| compound | space group | system | method | result |
|---|---|---|---|---|
| AlBNP | P3m1 | +1% strain along [11-20], no Poisson relaxation | PET-OMat-S (machine-learned potential) | energy difference ΔE with respect to the unstrained lattice 1.068 meV/atom; σ (uniaxial, tension positive) 3.078 GPa |
| MoNi | Pm-3m | - | r²SCAN | cell volume per atom 13.1 Å³ per atom |